BaSrHfTiO6 [Pmm2]
functional: PBEsol
unit-cell parameter a: 5.678 Å
lattice parameter b: 5.684 Å
lattice parameter c: 4.113 Å
theoretical density: 6.847 g/cm^3
average distance from each atom to its closest neighbor: 2.109 Å

Ti2PtPdSi4 [Pm], +1% uniaxial strain parallel to [010]
functional: r²SCAN
unit-cell parameter a: 4.702 Å
lattice parameter b: 3.805 Å
lattice parameter c: 6.600 Å
theoretical density: 7.166 g/cm^3
average distance from each atom to its closest neighbor: 2.431 Å
shortest Ti–neighbor distance in the first coordination shell: 2.424 Å

B2AsSb [P3m1], -2.4% biaxial strain in the (0001) plane
functional: HSE06@PBE
computed Eg^dir: 2.216 eV

InGa3Al2As6 [P3m1], (11-20)-plane biaxial strain: +1%, cell clamped out of plane
functional: HSE06@PBE
computed Eg^dir: 0.886 eV